{"compound": "Al2ZnSeS3", "space_group": "P1", "method": "r2SCAN", "energy above the convex hull [meV per atom]": 8, "cohesive energy [eV per atom]": 4.01, "crystal density [g cm⁻³]": 3.22}
{"compound": "AlMg2Sc3", "space_group": "P-3m1", "method": "r2SCAN", "mean imaginary dielectric constant ε₂ due to interband transitions at wavelengths of 800 to 2500 nm": 19}
{"compound": "FeMnLiO4", "space_group": "Imma", "method": "r2SCAN+U", "VB effective density of states at 300 K [cm^-3]": 3.3e+19, "energy separation to the next valence band of the same spin [eV]": 0.23, "energy spacing ΔE between the α- and β-spin valence-band tops [eV]": 0.99}
{"compound": "CrCs2I2Cl2", "space_group": "Cmce", "method": "r2SCAN+U+rVV10", "DOS effective mass m_d* of the conduction band [m_0]": 4.4, "effective conduction band density of states (300 K) [cm^-3]": 2.3e+20, "CB1–CB2 separation within the CBM spin channel [eV]": 0.00, "absolute energy difference between the majority- and minority-spin conduction band edges [eV]": 2.16, "effective hole mass [m_0]": 2.5, "DOS effective mass m*_DOS (holes) [m_0]": 5.5}